We ran r2SCAN on a single aluminum impurity atom in Ti3SiC2 (P63/mmc) and found that its C-site substitutional solution enthalpy of Al is 4.76 eV, its C-site substitutional solution enthalpy of Al at solute saturation is 5.09 eV and its volume change per Al atom substituting for C is 12.8 Å³.